{"compound": "low-cristobalite SiO2(101) with 4.9 single silanol groups per square nanometre", "system": "reaction O-SnCl* + Sb(SiMe3)3 → O-Sn(Sb(SiMe3)2)* + SiMe3Cl (ligand swap with a co-reactant; following O-H* + SnCl2 → O-SnCl* + HCl; the grafted Sn is bonded to one O and one OH of the surface), 1.63 nm² slab cell", "method": "transition-state theory on r2SCAN+rVV10", "remark": "not checked against measurements", "lg(k/s⁻¹), adsorbed state → TS, at 100 °C": -5.5, "lg(k/s⁻¹), adsorbed state → TS, at 200 °C": -1.8, "lg(k/s⁻¹), adsorbed state → TS, at 300 °C": 0.7, "lg(k/s⁻¹), adsorbed state → TS, at 400 °C": 2.4}